At the r2SCAN+U level, BiFeO4 (space group Pmc21) shows a mean atomic volume of 13 Å^3/atom.
According to r2SCAN, the (0001) surface of rhombohedral Cs4Rb8Cu12V7SbO32 (space group R3m, No. 160) has a surface formation energy of 0.3 J/m².
At the r2SCAN level, orthorhombic BaAgIn4 (space group Cmcm, No. 63) shows a computed bandgap of 0.0 eV.
According to r2SCAN, a neutral N vacancy defect in hexagonal WSi2N4 (space group P6_3/mmc, No. 194) (at the N-rich extreme) has a defect formation enthalpy ΔHf of 5.1 eV.
At the r2SCAN level, trigonal RbHf2Ti3C4O2 (space group P-3m1, No. 164) shows a net magnetization of 0.0 μ_B/atom.
At the r2SCAN level, orthorhombic Ti3Rh2AgAu (space group Cmmm, No. 65) shows a mean atomic volume of 16 Å^3/atom.
According to r2SCAN, monoclinic Na2Zr9C6O6 (space group C2/m, No. 12) has a net magnetization of 0.0 μ_B/atom.
At the r2SCAN+rVV10 level, orthorhombic Sc3Ge2Sb (space group Pmmn, No. 59) shows a bulk modulus B0 of 85 GPa.